formula  system  theory  remark  nuclear quadrupole coupling constant C_Q of ¹⁷O [MHz]
InGaZnO₄ (amorphous, low density, 5.24 g/cm³)  O atom (bonded to 2 In and 1 Zn; 2.91 Å from the defect) at interstitial H (charge +1; as a hydroxyl; nearest metals Zn at 2.4 Å, Zn at 2.4 Å, In at 2.7 Å, In at 2.7 Å and In at 2.7 Å)  LAK on r2SCAN geometries  such values missed their lab check; a learned potential made the glass  3.79